First-principles data

Within LDA, CrZr4NbN6 [P-3m1] is found to have a calculated band gap of 0.00 eV.